Simulation summary

cuprite (cuprous oxide), Zn_Cu-H_i, lowest formation energy configuration for each q | HSE06 hybrid DFT (remark: the supercell may bias an open shell's anisotropy; it may have changed its form; a charge isn't stable at this strain; not checked against measurements) | change in formation energy at -2% biaxial strain in the (001) plane in the most favourable orientation (charge -1, Fermi level at the valence band top): -111 meV